DFT (r2SCAN) gives ErRu2Si2 [I4/mmm, No. 139] an elastic modulus c11 of 291 GPa, an elastic modulus c12 of 130 GPa, an elastic modulus c13 of 106 GPa, an elastic modulus c33 of 250 GPa, an elastic modulus c44 of 74.5 GPa and an elastic modulus c66 of 127 GPa.

r2SCAN+rVV10 gives (C4H4N2)(C2I2F4) [P-1, No. 2] an elastic modulus c44 of 9.8 GPa, an elastic modulus c55 of 7.5 GPa, an elastic modulus c66 of 12.4 GPa, an elastic modulus c14 of -5.0 GPa, an elastic modulus c15 of -5.7 GPa and an elastic modulus c16 of 4.7 GPa.

DFT (r2SCAN) predicts that MnSn3S6 [P2_1/m, No. 11] has an elastic modulus c46 of -6.7 GPa.

r2SCAN+rVV10 gives ReTe2Cl12 [P-1, No. 2] an elastic modulus c45 of 0.2 GPa, an elastic modulus c46 of -2.0 GPa and an elastic modulus c56 of -2.2 GPa.

DFT (r2SCAN) predicts that Co5IrAl6 [Cmmm] has an elastic modulus c44 of 154 GPa, an elastic modulus c55 of 154 GPa and an elastic modulus c66 of 117 GPa.

r2SCAN+rVV10 predicts that AgGaGe2Se6 [Cc] has an elastic modulus c11 of 42.7 GPa, an elastic modulus c12 of 22.6 GPa, an elastic modulus c13 of 11.8 GPa, an elastic modulus c22 of 58.7 GPa, an elastic modulus c23 of 15.9 GPa and an elastic modulus c33 of 59.5 GPa.

r2SCAN+U gives CsU(PO4)2 [C2/m, No. 12] an elastic modulus c44 of 13.0 GPa, an elastic modulus c55 of 11.2 GPa, an elastic modulus c66 of 19.7 GPa, an elastic modulus c15 of -6.6 GPa, an elastic modulus c25 of -4.8 GPa and an elastic modulus c35 of -2.7 GPa.

DFT (r2SCAN) predicts that CaTi2WO8 [C2/m, No. 12] has an elastic modulus c44 of 115 GPa, an elastic modulus c55 of 56.0 GPa, an elastic modulus c66 of 45.4 GPa, an elastic modulus c15 of 41.4 GPa, an elastic modulus c25 of -30.0 GPa and an elastic modulus c35 of 13.5 GPa.

DFT (r2SCAN) gives Y5Co2Si [I4/mcm] an elastic modulus c11 of 107 GPa, an elastic modulus c12 of 40.0 GPa, an elastic modulus c13 of 53.0 GPa, an elastic modulus c33 of 71.3 GPa, an elastic modulus c44 of 40.7 GPa and an elastic modulus c66 of 29.5 GPa.

DFT (r2SCAN) gives Hf2Ti3Cu2 [R3m, No. 160] an elastic modulus c11 of 194 GPa, an elastic modulus c12 of 106 GPa, an elastic modulus c13 of 76.0 GPa, an elastic modulus c33 of 211 GPa, an elastic modulus c44 of 41.4 GPa and an elastic modulus c14 of 12.8 GPa.

r2SCAN+U gives Ti2O3 [P-1, No. 2] an elastic modulus c24 of -6.0 GPa, an elastic modulus c25 of -8.8 GPa, an elastic modulus c26 of -0.4 GPa, an elastic modulus c34 of 0.0 GPa, an elastic modulus c35 of -11.2 GPa and an elastic modulus c36 of -14.0 GPa.

DFT (r2SCAN) predicts that Zn3Ta14S24 [P1] has an elastic modulus c44 of 38.2 GPa, an elastic modulus c55 of 38.5 GPa, an elastic modulus c66 of 81.6 GPa, an elastic modulus c14 of 3.2 GPa, an elastic modulus c15 of 1.2 GPa and an elastic modulus c16 of 1.3 GPa.